- Cl_Co at the Σ5 (310)[001] STGB in fluorite-type CoSi2, boundary loaded with 1.12 solute atoms per nm²: RPBE (remark: not checked against measurements; a lower structure may exist) segregation energy from the same sort of site in bulk CoSi2 (negative if bound) (most stable site) -0.43 eV